formula & space group & case & lab value & functional & remark & result \\
\hline
BaMg5As4 & P-3m1 & - & - & DFT (r2SCAN) & - & density 3.88 g/cm³; energy relative to competing phases 27 meV atom⁻¹; atomization energy per atom 3.15 eV/atom \\
Hg2O(NO3) & P21/c & - & - & r2SCAN+D4 & - & V/N 15.0 Å³ per atom \\
Ag$_{5}$GeO$_{4}$ & #14 & - & - & hybrid DFT (HSE06) & - & theoretical minimum direct band gap 1.87 eV \\
Mn4Sb3Te & P-6m2 & (0001) surface & - & DFT (r2SCAN) & - & workfunction 4.67 eV \\
Bi$_{2}$Ba$_{2}$O$_{5}$ & #14 & - & - & DFT (r2SCAN) & - & clamped-ion permittivity ε$_{∞}$ computed with the r2SCAN functional 4.87 \\
MnGeO$_{3}$ (manganese metagermanate) & #15 & - & MnGeO3 (orthopyroxene, Pbca): density = 4.777 g/cm³ (calculated from lattice constants, X-ray diffraction) & r2SCAN+U & - & density 4.89 g/cm³; energy relative to competing phases -11 meV atom⁻¹ \\
Sc2OsAl & #123 & - & - & DFT (r2SCAN) & - & density 7.12 g/cm³; energy relative to competing phases -5 meV atom⁻¹; atomization energy per atom 5.50 eV/atom; density of states at the Fermi level 0.33 per eV per atom \\
Ga$_{2}$In$_{6}$PtO$_{8}$ & #225 & - & - & DFT (r2SCAN) & - & theoretical band gap E$_{g}$ 0.98 eV \\
Ga$_{2}$FeMn & #225 & spin-unpolarized & - & DFT (r2SCAN) & - & density 8.75 g/cm³; atomization energy per atom 3.06 eV/atom; density of states at the Fermi level 1.981 per eV per atom \\
Rh$_{10}$GeAs$_{4}$ & #166 & - & - & DFT (r2SCAN) & - & shear modulus G 73 GPa; Young's modulus E 196 GPa \\
4H-silicon carbide & - & Cd substituting for Si & - & r2SCAN, against HSE06's band edges & - & acceptor ionization energy 1.19 eV; deepest defect transition level, from the nearer of the VBM and CBM 1.50 eV \\
SrPt2In5 & Immm & interstitial H & - & DFT (r2SCAN) & in a cell of 16 atoms & binding energy for single-H insertion -0.07 eV; ΔV on adding one H atom 2.6 Å³ \\
Mn$_{24}$GeSi$_{7}$O$_{32}$F$_{16}$ & #8 & - & - & r2SCAN+U & - & ΔE$_{f}$ -2.63 eV/atom \\
Ti2Co12P7 & P-6 & - & - & DFT (r2SCAN) & - & theoretical band gap E$_{g}$ 0.00 eV \\
AgAlTe$_{2}$ (silver aluminum telluride) & #122 & (110) surface plane & - & HSE06, as a correction to r2SCAN+rVV10 & - & HSE06 depth of the valence band maximum below the vacuum level 5.66 eV; EA (HSE06) 3.55 eV \\
AgNa$_{15}$Rb$_{8}$Sb$_{8}$Se$_{32}$ & #82 & - & - & DFT (r2SCAN) & - & minimum directional electron effective mass 0.73 mₑ; electron effective mass in the heaviest direction 0.93 mₑ; energy separation to the next conduction band at the CBM 0.19 eV; minimum CB to CB+1 separation ΔE$_{min}$ around the CBM 0.14 eV; energy separation between the CBM and the opposite-spin conduction band edge 0.00 eV; m$_{h}$* along the lightest direction 5.07 mₑ \\
Ga$_{2}$Au$_{2}$Sb & #194 & - & - & DFT (r2SCAN) & - & density 10.36 g/cm³; energy relative to competing phases 56 meV atom⁻¹; atomization energy per atom 3.13 eV/atom; density of states at the Fermi level 0.34 per eV per atom \\
ZrP$_{4}$O$_{12}$ & #60 & - & - & hybrid DFT (HSE06) & - & theoretical band gap E$_{g}$ 6.32 eV \\
CdBe2Se3 & Fdd2 & (100) surface & - & DFT (r2SCAN) & - & surface formation energy 0.39 J m-2 \\
CaPtGa4 & Cmcm & - & - & r2SCAN+rVV10 & - & ΔE$_{f}$ -0.62 eV/atom \\
Bi2SnS4 & R-3m & (0001) surface & - & r2SCAN+rVV10 & - & IP 6.17 eV \\
Ag2Au8In & C2/m & - & - & DFT (r2SCAN) & - & V/N 18.7 Å³ per atom \\
CdMgSi$_{2}$P$_{4}$ & #82 & - & - & r2SCAN+rVV10 & - & total magnetic moment per atom 0.00 μB/atom \\
AlTi$_{12}$Si$_{3}$C$_{8}$ & #194 & - & - & DFT (r2SCAN) & - & density 4.45 g/cm³; energy relative to competing phases 1 meV atom⁻¹; atomization energy per atom 6.53 eV/atom; density of states at the Fermi level 0.33 per eV per atom \\
VHSe2 & P63/mmc & - & - & r2SCAN+rVV10 & - & V/N 15.1 Å³ per atom \\
Sc3Ga5O12 & Ia-3d & - & - & hybrid DFT (HSE06) & - & ΔE$_{f}$ -2.57 eV/atom \\
Ag$_{2}$SiP$_{2}$ & #122 & - & - & hybrid DFT (HSE06) & - & theoretical band gap E$_{g}$ 0.80 eV \\
Mn2CoPb3 & Cmmm & - & - & DFT (r2SCAN) & - & density 9.93 g/cm³; energy relative to competing phases 267 meV atom⁻¹; atomization energy per atom 3.11 eV/atom; density of states at the Fermi level 0.49 per eV per atom \\
monoclinic GeP & C2/m & interstitial Cu & - & the study of a defect (r2SCAN+rVV10, against HSE06's band edges) & - & mid-gap defect formation energy in the most favourable chemical-potential limit 1.52 eV; interstitial E$_{f}$ at E$_{F}$ = E$_{g}$/2 (elemental chemical potential) 0.81 eV \\
Si$_{2}$ON$_{2}$ (disilicon dinitride oxide) & #36 & (110) surface plane & - & DFT (r2SCAN) & - & CBM depth below vacuum (semi-local functional) 1.50 eV; VBM depth below vacuum (semi-local functional) 7.08 eV \\
V$_{8}$Zn$_{16}$Bi$_{7}$LaO$_{48}$ & #1 & - & - & DFT (r2SCAN) & - & density 6.10 g/cm³; energy relative to competing phases 15 meV atom⁻¹; atomization energy per atom 4.71 eV/atom \\
stannite SnHgCu$_{2}$Te$_{4}$ & - & - & density = 6.66 g/cm³ (tetragonal, directly measured density) & DFT (r2SCAN) & - & density 6.57 g/cm³; energy relative to competing phases 1 meV atom⁻¹; atomization energy per atom 2.76 eV/atom; density of states at the Fermi level 0.03 per eV per atom \\